| crystal | symmetry | method | result |
|---|---|---|---|
| rhombohedral PdCo<sub>3</sub>GeSi<sub>3</sub> | R3, no. 146 | DFT-PBE | V/N 12.1 Å3/atom |
| tetragonal SrMg<sub>2</sub>PAs | P4mm, no. 99 | DFT-PBEsol | m<sub>e</sub>* 0.35 mₑ |